Calculated properties

Cd-doped monoclinic HfO2 (P21/c) with Cd on 3.12% of cation sites and charge-compensating vacancies on 1.56% of O sites, stress-free, one quasi-random Hf31CdO63 cell / HSE06 hybrid DFT (remark: not checked against measurements) / calculated band-gap energy (counting any defect levels): 5.26 eV
decomposition of adsorbed Co(CO)3(NO) to adsorbed Co(CO)3 and adsorbed NO on the Co(0001) surface / r2SCAN+rVV10//rev-vdW-DF2 (remark: the same calculation in rev-vdW-DF2 missed its lab check; it probably has a faster way to split) / apparent activation energy relative to the gas-phase reactant: -2.66 eV
w-ZnO with 2.08% Si and 2.08% compensating vacancies on the cation sublattice, stress-free, one quasi-random Zn46SiO48 cell, single domain / r2SCAN+rVV10 (remark: not checked against measurements) / elastic stiffness C11: 196 GPa / elastic stiffness C12: 122 GPa / elastic stiffness C13: 108 GPa / elastic stiffness C33: 209 GPa / elastic stiffness C44: 35 GPa
CO(ads) on Rh(111), 1.01 nm² cell / rev-vdW-DF2 (remark: the surface itself rearranges; a forced packing, past saturation) / adsorption energy per adsorbate averaged over the adlayer, 16.9 per square nanometre, negative if bound: -1.08 eV
amorphous In-Ga-Zn oxide (In:Ga:Zn = 2:2:1), O atom (bonded to 2 In, 1 Ga and 1 Zn; 3.96 Å from the defect) at interstitial H (charge +1; as a hydroxyl; nearest metals Ga at 2.3 Å, Zn at 2.6 Å, Ga at 2.9 Å, In at 3.1 Å and Ga at 3.2 Å) / r2SCAN meta-GGA (remark: not checked against measurements; a learned potential made the glass; includes a lasting rearrangement of the glass; without the cell's charged background, about 0.2 eV higher per unit of positive charge; with the core hole its sign may differ) / O 1s XPS binding energy shift (initial-state approximation) referenced to the mean of all O sites in the defect-free film: 0.15 eV / initial-state O 1s core-level binding energy shift relative to the same atom in the defect-free structure: 0.07 eV
[Sb(OH)3](aq) + C2H4O2 ⇌ [Sb(C2H3O2)(OH)2(H2O)](aq), ligand, in any protonation state: acetate / r2SCAN-D4/SMD//B3LYP-D4 with no outer waters (remark: not checked against measurements, and ωB97M-V/SMD's mean absolute error on binding constants is 8.1 log units) / log_10 K (25 °C): -1.4
an isolated pair of neutral Sc and Au atoms, lowest electronic state found, classical scattering by the repulsive part of the potential, by centre-of-mass energy / scalar-relativistic LDA (remark: not checked against measurements) / MTCS at 100 eV: 4.28 Å² / MTCS at 300 eV: 2.74 Å² / MTCS at 1000 eV: 1.55 Å² / MTCS at 3000 eV: 0.826 Å²
otherwise H-covered Si(001)-2×1, reaction Cl* + H* → HCl(g) (recombinative desorption) at neighbouring atoms of two dimers in one row (Si-Cl and Sn-H), 2.36 nm² cell / r2SCAN+rVV10 / change in the reaction energy on including ZPE, with the products fully separated: -0.05 eV
aqueous oxidation of the Si-Si bond of Si(OSiH3)(SiH3)(OH)-SiH3 (a cluster model of silicon with oxygen) by HO2⁻, 3 further explicit waters, etchant at 1 mol/L, multistep oxidation / ωB97M-V/C-PCM//B3LYP-D4 (remark: this method missed its lab check; the change with temperature is unreliable) / log10 of the reaction rate per bond in 1/s from the Eyring equation at 80 °C with 1 M etchant: 8.5
product complex of the gas-phase silylation Hf(N(CH3)2)4 + SiH4 → Hf(N(CH3)2)3(SiH3) + HN(CH3)2, singlet / ωB97X-D3(BJ) / Hf–N distance (bond broken in the reaction): 2.48 Å / Hf-N Mayer bond order (bond broken by the reaction): 0.30 / H–Si distance (bond broken in the reaction): 3.16 Å / H-Si Mayer bond order (bond broken by the reaction): 0.00 / Hf-Si internuclear distance for the bond formed in going from reactants to products: 2.76 Å / Hf-Si Mayer bond order (bond formed by the reaction): 0.88
SiH2Cl2 on Ir(111) bearing a (2×2) quarter layer of O at fcc sites, coverage 0.98 per nm², intact / r2SCAN+rVV10 (remark: at best metastable, as a reacted form is lower in r2SCAN+rVV10) / shortest adsorbate–surface H–Ir distance: 1.75 Å / largest change in Si-H bond length on adsorption: 0.077 Å / largest change in Si-Cl bond length on adsorption: -0.021 Å
SiMe3(OEt) adsorbed on bare Cu2O(111), coverage 0.81 per nm², intact / r2SCAN+rVV10 / net charge of the adsorbed species by Bader partitioning: 0.04 e / vacuum level shift upon adsorption: -1.01 eV
α-Al2O3 (space group R-3c), F on O's site next to Mg on Al's site, charge 0 / r2SCAN meta-GGA / net Bader charge of one aluminum atom located 2.8 Å from the centre of the defect: 2.51 e / net Bader charge of one oxygen atom located 2.9 Å from the centre of the defect: -1.67 e / q_Bader(O) averaged over 2 atoms 3.0 Å from the defect center: -1.67 e / net Bader charge of one aluminum atom located 3.2 Å from the centre of the defect: 2.51 e / net Bader charge of one oxygen atom located 3.3 Å from the centre of the defect: -1.67 e / net Bader charge of one oxygen atom located 3.4 Å from the centre of the defect: -1.67 e
Σ29 (423)[11-2] symmetric tilt grain boundary in fluorite NiSi2 / r2SCAN meta-GGA / d_min(Ni-Ni): 2.74 Å / closest Ni-Si approach: 2.20 Å / d_min(Si-Si): 2.31 Å
reaction SiCl3N(CH3)2* → N(CH3)2* + SiCl3* on Si/Ti-terminated C54-TiSi2(131) (axes a < b < c) / harmonic transition-state theory on rev-vdW-DF2 (remark: this method missed its lab check on barriers; only an estimate, as no saddle converged; further bonds break past the saddle) / log10 of the forward rate constant in s⁻¹ at 200 °C: 3.7 / log10 of the forward rate constant in s⁻¹ at 300 °C: 5.4 / log10 of the forward rate constant in s⁻¹ at 400 °C: 6.6 / log10 of the reverse rate constant in s⁻¹ at 300 °C, per site at unit coverages: -10.3 / log10 of the reactive sticking coefficient at 300 °C: -3.2
GaAs(110) slab with each top Ga terminated by a single OH and each top As by a single H, surface O atom (bonded to H and Ga; level with the surface's top heavy atom; one of 6 alike) / r2SCAN ΔSCF on r2SCAN+rVV10 geometries (remark: its lab check passed, but had no case like this; the surface is metastable, as it has a lower form) / oxygen 1s ionisation energy referred to the vacuum level and calibrated against one measured line: 535.69 eV